CuAu-I ordered InGaAs2, S–Be complex (S_As–Be_Ga), mostly random alloy modeled as a (001) monolayer superlattice of In and Ga, 0 charge state, Cs point symmetry by PBEsol at r2SCAN's lattice → Be–S bond length at the defect (64-site supercell, single k-point) 2.266 angstrom